Calculated properties

amorphous In-Ga-Zn oxide (In:Ga:Zn = 3:1:1), O atom (bonded to 1 In and 2 Zn; 2.89 Å from the defect) at interstitial H (charge -1; as H on metal; nearest metals In at 1.8 Å, In at 2.0 Å, Ga at 3.2 Å, Zn at 3.3 Å and Ga at 3.5 Å) / LAK on r2SCAN geometries (remark: such values missed their lab check; a learned potential made the glass; usually not the lowest form at this charge) / C_Q(¹⁷O): 4.57 MHz